First-principles data

compound, space group, system, method, remark, result
non-crystalline Na2Si2O5, -, "reaction Si-O + HF → Si-F + H-O of one molecule with one Si-O bond, at one 1.57 Å bond picked for a low transition state, with the attacked Si bonded to 4 O, and the leaving O to 1 Si and 3 Na at angles of 94°, 99° and 127° to the bond", PBE0-D3(BJ) on r²SCAN+rVV10 geometries, not checked against measurements; a learned potential made the glass; other bonds change too; the search is unsure in glasses with a metal, encounter complex energy relative to the infinitely separated molecule and glass -0.71 eV
a-InGaZnO (In:Ga:Zn = 10:1:1), -, "O atom (bonded to 3 In; 3.18 Å from the defect) at interstitial H (charge +1; as a hydroxyl; nearest metals Zn at 2.5 Å, In at 2.7 Å, In at 2.8 Å, In at 2.8 Å and In at 3.4 Å)", HSE06 on r²SCAN geometries, such values missed their lab check; a learned potential made the glass, electric quadrupole coupling constant C_Q of the O-17 nucleus 4.84 MHz
HfSiO4, "I41/amd, no. 141", Ni substitutional on Si, r²SCAN with HSE06 band edges, less sure for a partly filled d or f shell; a lower state may be missing; an unsure finite-size correction; the carriers may be the host's own; a charge may not be stable; the host's gap may be too narrow; this method missed its lab check, trap level E_t − E_v (3-/4-) 6.82 eV; trap depth E_c − E_t (3-/4-) 0.42 eV
rutile SnO2, "P42/mnm, no. 136", "Au substitutional on Sn, charge +1", HSE06 (partly with r²SCAN force constants) + T-matrix, not checked against measurements; the defect's scattering is probably a little low; a charged defect's resonance can depend on the cell's size, "lowest resonance frequency in phonon scattering from the phase shifts, including broad resonances 4.2 THz"
2H-AlN, -, "complex of an O substitutional on N and a Si substitutional on Al, charge -1, spin 1/2, about Cs symmetry, nucleus: Al with 4 N at 1.86 to 1.89 Å, 3.04 Å from the atom with the most spin, mean of 2 alike", r²SCAN on HSE06 geometries, -, ²⁷Al nuclear quadrupole coupling constant (NQCC) 2.15 MHz; Voronoi atomic spin population ρ 0.005 electrons
bare Ge(100) slab with p(2×2) dimer buckling, -, "N atom (in C6H18N3Sn; bonded to 2 C and Sn, and to Ge of the surface; one of 2 alike) of the adsorbed product of the step Sn(NMe2)4 → Sn(NMe2)3* + NMe2*, coverage 0.78 per nm²", r²SCAN+rVV10, the product may have lower forms, shortest N-C bond distance 1.47 angstrom; distance from N to its farthest bonded C neighbor 1.48 angstrom; bond distance R(N–Sn) 2.32 angstrom; length of the N-Ge bond to the substrate 2.05 angstrom; height h above the top non-H atom of the adsorbate-free slab 1.4 angstrom
gaseous ZrOCl2, -, name: dichlorooxozirconium, G0W0@ωB97X-D3(BJ)//ωB97X-D3(BJ), not checked against measurements, "BE of occupied level 7 (levels counted from the highest, degeneracies grouped) 24.5 eV; BE of occupied level 8 (levels counted from the highest, degeneracies grouped) 26.8 eV; BE of occupied level 9 (levels counted from the highest, degeneracies grouped) 38.9 eV"
wet-etch step in which aqueous NH2O⁻ breaks the Si-H bond in silicon native oxide (modeled as the cluster Si(OSiH3)3-H), -, "3 further explicit waters, etchant at 1 mol/L, associative path", r²SCAN-D4/SMD//B3LYP-D4, this method missed its lab check; the change with temperature is unreliable, log10 of the pseudo-first-order Eyring rate constant per bond in s⁻¹ at 80 °C and 1 mol/L etchant 6.9
reaction of BBr(OH)2 with H2O to form B(OH)3 and HBr in the gas phase, -, -, transition-state theory with Eckart tunneling on PBE0-D3(BJ)//ωB97X-D3(BJ), the same calculation in ωB97M-V missed its lab check on rates, decadic logarithm of the reaction rate constant in cm³ per molecule per second at 100 °C in the high-pressure limit -17.3; decadic logarithm of the reaction rate constant in cm³ per molecule per second at 200 °C in the high-pressure limit -16.4; decadic logarithm of the reaction rate constant in cm³ per molecule per second at 300 °C in the high-pressure limit -15.8; decadic logarithm of the reaction rate constant in cm³ per molecule per second at 400 °C in the high-pressure limit -15.4
(101)-oriented alpha-cristobalite SiO2 with 4.9 Q3 Si-OH surface sites per nm², -, "band of the C-H stretch of CH bonded to two C and Ir (mixed with the antisymmetric C-H stretch of CH2 bonded to two C; 5 modes per cell) at the reacting site after the step O-H* + Ir(EtCp)(cod) → O-Ir(cod)* + EtCpH (cod = 1,5-cyclooctadiene), 1.6 nm² cell", r²SCAN+rVV10, not checked against measurements; the product may have lower forms, "infrared intensity I_⊥ (per cell, field perpendicular to the surface plane) 13 km/mol"
otherwise H-terminated Si(001)-(2×1), -, "reaction SiH3Cl(g) → SiH2Cl* + H* (dissociative adsorption) at neighbouring atoms of two dimers in one row (bare Si and bare Si), 2.36 nm² cell", transition-state theory on RPBE//r²SCAN+rVV10, r2SCAN+rVV10 missed its lab check on barriers; a barrierless path may exist, "log10 r (r in s⁻¹ per free site), from the gas phase at 1 Torr and 400 °C 1.6; log10 r (r in s⁻¹ per free site), from the gas phase at 1 Torr and 600 °C 1.9; log10 r (r in s⁻¹ per free site), from the gas phase at 1 Torr and 800 °C 2.1; log10 r (r in s⁻¹ per free site), from the gas phase at 1 Torr and 1000 °C 2.3"
gaseous Te(NHMe)(NEtMe), -, name: (ethylmethylamido)(methylamido)tellurium, G0W0@ωB97X-D3(BJ)//ωB97X-D3(BJ), not checked against measurements, "BE of occupied level 2 (levels counted from the highest, degeneracies grouped) 8.3 eV; BE of occupied level 3 (levels counted from the highest, degeneracies grouped) 9.5 eV; BE of occupied level 4 (levels counted from the highest, degeneracies grouped) 11.0 eV; BE of occupied level 5 (levels counted from the highest, degeneracies grouped) 12.5 eV; BE of occupied level 6 (levels counted from the highest, degeneracies grouped) 13.1 eV; BE of occupied level 7 (levels counted from the highest, degeneracies grouped) 13.9 eV"
neutral aqueous hydrolysis of AlCl2(H2O)–PH2 (a cluster mimicking AlP) at the Al–P bond, -, "3 further explicit waters, in pure water, hydrolysis", PBE0-D3(BJ)/SMD//B3LYP-D4, "this method missed its lab check; the change with temperature is unreliable; the metal has fewer neighbors than in many solids, so may react far more easily than its film; the metal may hold too few waters; ωB97M-V's barriers on metals are below measured ones", lg(k/s⁻¹) per bond from Eyring theory in pure H2O at 80 °C 8.4; lg(k/s⁻¹) per bond from Eyring theory in pure H2O at 160 °C 8.6
conversion of adsorbed Ir(acac) into adsorbed Ir(CH3C(O)CHC(CH2)O) and adsorbed H on Ir(100), -, acac: acetylacetonate, harmonic transition-state theory on RPBE//rev-vdW-DF2, -, "log10 of the forward rate coefficient in s⁻¹ at 200 °C 6.7; log10 of the forward rate coefficient in s⁻¹ at 300 °C 7.8; log10 of the forward rate coefficient in s⁻¹ at 400 °C 8.6; 300 °C reverse rate constant per site at unit coverages, log10(k/s⁻¹) 3.4"
amorphous In-Zn oxide (In:Zn = 2:1), -, "O atom (bonded to 2 In and 2 Zn; 3.28 Å from the defect) at an O vacancy holding one H (charge +1; as H on metal; the missing O was bonded to 1 In and 2 Zn; nearest metals Zn at 1.9 Å, In at 1.9 Å, Zn at 2.4 Å, In at 3.4 Å and In at 3.5 Å)", LAK on r²SCAN geometries, such values missed their lab check; a learned potential made the glass, electric quadrupole coupling constant C_Q of the O-17 nucleus 5.13 MHz
a-InGaZnO (In:Ga:Zn = 1:1:2), -, "Ga atom (bonded to 4 O; 3.98 Å from the defect) at an O vacancy holding one H (charge +1; as H on metal; the missing O was bonded to 1 In and 2 Zn; nearest metals Zn at 1.9 Å, Zn at 1.9 Å, In at 2.8 Å, Ga at 3.2 Å and Ga at 3.4 Å)", r2SCAN meta-GGA, "not checked against measurements; a learned potential made the glass; without the cell's charged background, about 0.2 eV higher per unit of positive charge; with the core hole its sign may differ", "ΔE_B(Ga 1s, initial state) with respect to the pristine-film Ga average 0.45 eV; initial-state gallium 1s core-electron binding energy minus that of the same atom without the defect 0.09 eV"